Calculations on tetragonal MgIn2 (P4/nmm, #129) with r2SCAN+rVV10 yield a hyperbolic bandwidth of 0.00 eV, a chroma C* of 0.0, a color coordinate L* of 96, an a* of 0.00, a b* of 0.0 and a minimum plasma frequency over polarization directions of 8.17 eV.
With r2SCAN, we obtain for orthorhombic CoGaAl (Pnma, #62) a hyperbolic bandwidth of 0.00 eV, a chroma C* of 10, a color coordinate L* of 70, an a* of 7, a b* of 7 and a minimum plasma frequency over polarization directions of 2.87 eV.
Calculations on tetragonal Fe2BiO (I4_1/amd, #141) with r2SCAN yield a hyperbolic bandwidth of 0.00 eV, a chroma C* of 4, a color coordinate L* of 80, an a* of 1, a b* of -4 and a minimum plasma frequency over polarization directions of 1.50 eV.
Calculations on cubic LiV2O4 (Fd-3m, #227) with r2SCAN yield a hyperbolic bandwidth of 0.00 eV, a chroma C* of 16, a color coordinate L* of 35, an a* of -5, a b* of -15 and a fraction of incident solar radiation absorbed by a flat surface of 75 %.